Computed values

crystal, functional, binding energy [meV/Å²], spacing [Å], interface dipole [eV]
1L-WSSe/1L-ZrSSe, r2SCAN+rVV10, 15.9, 3.51, -0.111